{"compound": "InGaSe3", "space_group": "Cc", "method": "SOGGA", "electron effective mass [m_e]": 0.13}